First-principles data

H-passivated Si(001)-(2×1) with +3.0% biaxial in-plane strain, reaction GeH4(g) + H* → GeH3* + H2(g) (exchange with a surface group; the two bonds swap partners) at a surface Si atom, 2.51 nm² slab cell / r2SCAN+rVV10 (remark: not checked against measurements) / adsorption energy before reaction (negative if bound): -0.21 eV / reaction energy from separated reactants to separated products: -0.27 eV / energy of reaction from isolated reactants to adsorbed products, before any product desorbs: -0.27 eV / desorption energy of the gaseous product: 0.01 eV